| compound | space group | theory | electron effective mass m* [m₀] |
|---|---|---|---|
| Pb₂HfZrO₆ (lead hafnium zirconium oxide) | R3m, rhombohedral | RPBE | 0.37 |